DFT results

silicon (Si), defect pair of interstitial Cl and a Bi substitutional, charge 0, C1 but nearly Cs symmetry, atom: the defect's Cl, with 1 Si and 1 Bi as neighbours
functional: r²SCAN
remark: may depend on the cell's size and k-points
Si–Cl–Bi bond angle: 142 degrees